First-principles data

| compound | symmetry | case | functional | remark | result |
|---|---|---|---|---|---|
| dissociation of adsorbed HCHO into adsorbed HCO and H on Cl-precovered Ru(0001) (5.9 Cl atoms per nm²) | - | supercell area of 1.02 nm² | optB88-vdW//rev-vdW-DF2 | the same calculation in rev-vdW-DF2 missed its lab check on clean surfaces' barriers | activation energy from the adsorbed reactant 0.24 eV; reverse activation barrier from the separately adsorbed products 0.68 eV; change in transition-state energy from the clean surface, with both energies relative to the gas 0.48 eV |
| h-BN | P63/mmc | Si on B's site next to a vacancy of B, at the measured lattice, charge -2, atom: B with 4 N at 1.54 to 1.63 Å, 2.9 Å from the defect | r²SCAN ΔSCF | such values missed their lab check, which had only other elements | B 1s core-level shift relative to the perfect crystal -1.60 eV; B 1s BE shift due to initial-state effects, relative to the perfect lattice -1.55 eV; final-state term of the B 1s CLS (referenced to the defect-free bulk) -0.05 eV |
| substitutional Sb at the Al site 4.2 Å below the Al/Ru-terminated RuAl(110) surface | - | - | BEEF-vdW on rescaled rev-vdW-DF2 geometries | the same calculation in rev-vdW-DF2 missed its lab check on pure metals | formation energy of substitutional Sb at the Al site relative to SbH$_3$(g) − 3/2 H$_2$(g) and Al(s) -0.24 eV |
| a shorted capacitor of polar (Pca21) Hf0.5Zr0.5O2 (001) between W(110) electrodes | - | 8 cation planes thick, ordered alloy, at +2% biaxial strain, bcc W strained to fit the film, abrupt single-domain model, polarization counted from cubic fluorite | TASK on r²SCAN+rVV10 geometries | the same calculation in r2SCAN+rVV10 missed its lab check; includes any change in the interface's bonding | change in electron barrier height on polarisation reversal (pointing away from the electrode minus towards it) -0.68 eV |
| tetragonal (P42/nmc) HfO2 with Ca on 6.25% of the cation sites and Ta on 12.5% of the cation sites | - | stress-free, one quasi-random Hf26Ta4Ca2O64 cell | DFT (r2SCAN) | the same calculation in r2SCAN+rVV10 missed its lab check; the tetragonal cell is distorted, and is tetragonal only on average | mean static relative permittivity at constant strain 43.0; smallest eigenvalue of the static ε$_r$ tensor at zero strain change 17.8; intermediate principal static dielectric constant at constant strain 39.5; maximum principal value of the clamped static dielectric tensor (constant strain) 71.6 |
| 4H-SiC | P63mc | Ga on Si's site next to interstitial O, 4H polytype, charge 0, spin 1/2, on the quasi-cubic site of Si, about Cs symmetry | PBEsol on HSE06 geometries | - | net unpaired spin on all carbon atoms combined 0.80 electrons; net unpaired spin on all gallium atoms combined 0.01 electrons; net unpaired spin on all oxygen atoms combined 0.10 electrons; net unpaired spin on all silicon atoms combined 0.09 electrons |
| aqueous TaO(OH)$_2$-OTaO(OH)$_2$ + OH⁻ reaction (Ta–O cleavage, Ta$_2$O$_5$ cluster model) | - | 2 additional explicit water molecules, 1 M etchant, hydrolysis | ωB97M-V/C-PCM//B3LYP-D4 | this method missed its lab check; includes the metal's uptake of water; the metal may hold too few waters; forms with a further bridge, which can be much lower, were left out | free energy of the pre-reaction complex with respect to the isolated reactants at 25 °C -172.6 kJ mol⁻¹; product-complex free energy at 25 °C, referenced to the free reactants -107.2 kJ mol⁻¹ |
| α-quartz O$_2$Si | - | zirconium-for-silicon substitution paired with a zirconium-for-silicon substitution, charge -1, spin 1/2, about C1 symmetry, nucleus: Zr with 4 O at 1.93 to 1.97 Å, part of the defect, 3.06 Å from the atom with the most spin | PBEsol on HSE06 geometries | a lower, rearranged state exists | integrated spin magnetization in the atom's Voronoi volume 0.252 electrons |
| reactant complex of the gas-phase oxygen transfer Rh(MeCp) + N2O → RhO(MeCp) + N2 | - | spin triplet | ωB97X-D3(BJ) | - | length of the N–O bond that is cleaved in the reaction 1.18 Å; MBO of the N–O bond that breaks in the reaction 1.83; Rh–O distance (bond formed in the reaction) 4.34 Å; bond order (Mayer) of the Rh–O bond formed on going from reactants to products 0.03 |
| bare Al(111) | - | O atom (in C11H10Co2O5; bonded to C; one of 5 alike) of the adsorbed product of the step CCTBA → CO* + C11H10Co2O5* (CCTBA dissociates at its Co-C bond), coverage 0.91 per nm² | PBEsol ΔSCF on r²SCAN+rVV10 geometries | its lab check passed, but had no case like this; the product may have lower forms | O 1s core-level binding energy relative to E$_F$ (calibrated against one experimental peak) 532.95 eV |
| β-Si3N4(0001) with 6.0 NH2 and 6.0 NH per nm² | - | band of the N-H stretch of hydrogen-bonded NH bonded to two Si (one mode per cell) at the reacting site after the step N-HfCl(NH2)2* + NH3 → N-Hf(NH2)3* + HCl (earlier: HfCl4 binds at N-H and loses Cl as HCl, then NH3 replaces the grafted group's Cl with NH2, releasing HCl (twice)), 1.5 nm² cell | rev-vdW-DF2 | not checked against measurements; the product may have lower forms | infrared intensity per cell for polarization perpendicular to the surface 14 km/mol |
| BeO | P6$_3$mc | WZ, [2$\bar{1}$$\bar{1}$0] tension, other σ$_{ij}$ = 0 | DFT (r2SCAN) | - | transverse strain perpendicular to the loading direction and to [0001] at 1% tensile strain -0.2 %; transverse strain perpendicular to the loading direction and to [0001] at 2.5% tensile strain -0.6 %; transverse strain perpendicular to the loading direction and to [0001] at 5% tensile strain -1.3 %; transverse strain perpendicular to the loading direction and to [0001] at 7.5% tensile strain -1.9 %; transverse strain perpendicular to the loading direction and to [0001] at 10% tensile strain -2.6 %; transverse strain perpendicular to the loading direction and to [0001] at 12.5% tensile strain -3.3 % |
| single lead atom on the (111) face of gold | - | - | transition-state theory on r²SCAN+rVV10 | this method missed its lab check on barriers | single-path hopping rate in the most favourable direction at 25 °C 2.3e+10 s⁻¹; single-path hopping rate in the most favourable direction at 100 °C 5.1e+10 s⁻¹ |
| the reaction ScCl3* + H* → ScCl2* + HCl* on Sc/Si-terminated ScSi(010) (axes c < a < b) | - | - | harmonic transition-state theory on optB88-vdW//rev-vdW-DF2 | the same calculation in rev-vdW-DF2 missed its lab check on barriers; freeing the products takes more than this barrier; the path's real top is probably higher; only an estimate, as no saddle converged; a reactant or product has no intact minimum | log10 k$_{fwd}$ (s⁻¹ per site, unit coverages) at 200 °C -20.0; log10 k$_{fwd}$ (s⁻¹ per site, unit coverages) at 300 °C -13.9; log10 k$_{fwd}$ (s⁻¹ per site, unit coverages) at 400 °C -9.6 |
| clean α-Al$_2$O$_3$(0001) surface | - | O atom (bonded to C, and to Al of the surface) of intact adsorbed HCHO, 0.73 nm⁻² coverage | PBEsol ΔSCF on r²SCAN+rVV10 geometries | not checked against measurements | O 1s XPS chemical shift referenced to the O atom bonded to C in the free HCHO molecule -3.33 eV |
| the reaction Mo(PhEt)2* → Mo(PhEt)* + PhEt* on Mo(110) precovered with 9.1 O per nm² | - | 1.75 nm² cell, PhEt: ethylbenzene | rev-vdW-DF2 | this method missed its lab check on clean surfaces' barriers; includes a transfer of charge that depends on the cell, and is probably overstated; the path may rise further; only an estimate, as no saddle converged | activation energy from the adsorbed reactant 0.94 eV |